[TPSS] CsKCa2As2 (P4mm) (remark: doubtful: it includes the strain energy of another functional's geometry): enthalpy of formation = -0.91 eV/atom
[HSE06] ZrVCu2Ge4 (P4mm): enthalpy of formation = -0.33 eV/atom
[SCAN] ZrPtSn2S8 (C2/m) (remark: doubtful: it includes the strain energy of another functional's geometry): enthalpy of formation = -0.76 eV/atom
[PBEsol] Sr2PdGa3 (P63/mmc): enthalpy of formation = -0.57 eV/atom
[PBEsol] C6H28N6S6Sn2 (P-1): enthalpy of formation = -0.32 eV/atom
[MS0] Hf4NbMoSe6Te6 (P1) (remark: doubtful: it includes the strain energy of another functional's geometry): enthalpy of formation = -0.83 eV/atom
[r²SCAN] Zr4ZnCdO (P-1): enthalpy of formation = -0.94 eV/atom
[AM05] GeSb2Se4 (I-4m2): enthalpy of formation = -0.18 eV/atom
[PBEsol] Cu2B2S3Se (P1): enthalpy of formation = -0.34 eV/atom
[SOGGA] Ti4CoPt (P4/mmm): enthalpy of formation = -0.49 eV/atom
[r²SCAN] SrRuO3 (P2_1/m): enthalpy of formation = -1.95 eV/atom
[optB88-vdW] MgLa2Co2 (Cmmm), ferromagnetic (remark: doubtful: it includes the strain energy of another functional's geometry): enthalpy of formation = -0.05 eV/atom
[PBEsol] Hf5Zn4Al (P4/mmm): enthalpy of formation = -0.22 eV/atom
[r²SCAN] CdAsP (C2): enthalpy of formation = 0.12 eV/atom
[MACE-MPA-0 (machine-learned potential)] Co3FePdNi3 (P4mm): enthalpy of formation = 0.04 eV/atom
[PET-OMat-S (machine-learned potential)] Sr2LuInTe4 (Imma), C2/m ordering, 62% unlike pairs: enthalpy of formation = -1.27 eV/atom
[HSE06] LiLuPtGe (F-43m): enthalpy of formation = -0.96 eV/atom
[PBEsol] Nb5MoC3N3 (P3m1): enthalpy of formation = -0.78 eV/atom
[PET-OMat-S (machine-learned potential)] Ti4CoZn3 (P4/mmm): enthalpy of formation = -0.24 eV/atom
[LAK] CaB2O4 (Cccm): enthalpy of formation = -2.84 eV/atom; vs measured: CaB2O4 (Pbcn): formation enthalpy = -3.0014 eV/atom (298 K)
[TM] Mg2PbZnSe4 (Pm) (remark: doubtful: it includes the strain energy of another functional's geometry): enthalpy of formation = -0.78 eV/atom
[r²SCAN+D3(BJ)] GeH3BrClF (Pnma): enthalpy of formation = -0.47 eV/atom
[BEEF-vdW] Ni3Al (Cmmm): enthalpy of formation = -0.37 eV/atom; vs measured: Ni3Al (L1_2, Pm-3m): formation enthalpy = -36.6 kcal/mol
[MACE-MPA-0 (machine-learned potential)] Ca3Au2Mg2Sb4 (P-3m1): enthalpy of formation = -0.77 eV/atom
[optPBE-vdW] Cs2SrBe2F8 (R-3m) (remark: doubtful: it includes the strain energy of another functional's geometry): enthalpy of formation = -3.51 eV/atom
[r²SCAN] Cd2Hg2SSe2Te (Amm2): enthalpy of formation = -0.44 eV/atom
[r²SCAN] In3AlN2P2 (Cm): enthalpy of formation = -0.25 eV/atom
[MACE-MPA-0 (machine-learned potential)] Pb2PdO3 (Immm): enthalpy of formation = -0.91 eV/atom
[BEEF-vdW] In2ZrC (P6_3/mmc): enthalpy of formation = 0.72 eV/atom
[HSE06] NiRu7 (Fm-3m) (remark: doubtful: it includes the strain energy of another functional's geometry): enthalpy of formation = 0.21 eV/atom
[optB88-vdW] Zr5TaSi4 (P4/m) (remark: doubtful: it includes the strain energy of another functional's geometry): enthalpy of formation = -0.81 eV/atom
[r²SCAN] CsZnInCl6 (P312): enthalpy of formation = -1.61 eV/atom